When the recoil ejection of SiH from the surface of H-terminated Si0.5Ge0.5(100)-(2×1), one H per dimer atom, with added O at 0.8 nm⁻² (kick along the outward normal to the group SiH as a whole, which has 1 Si-Si, 1 Si-Ge and 1 Si-O bonds to the surface and whose Si lies 1.38 Å below the highest atom, 1.22 nm² cell at 0 K) is calculated with r2SCAN meta-GGA, the length of its Si-Si bond to the surface (before the kick) is 2.34 Å, the length of the Si-Ge bond anchoring it to the surface prior to recoil is 2.45 angstrom, the length of the Si-O bond anchoring it to the surface prior to recoil is 1.65 angstrom, the length of the group's internal Si-H bond before the kick is 1.49 angstrom, the initial net Bader charge of the group is 0.92 e and the pre-recoil average Bader net charge of the oxygen atoms bonded to it is -1.64 e.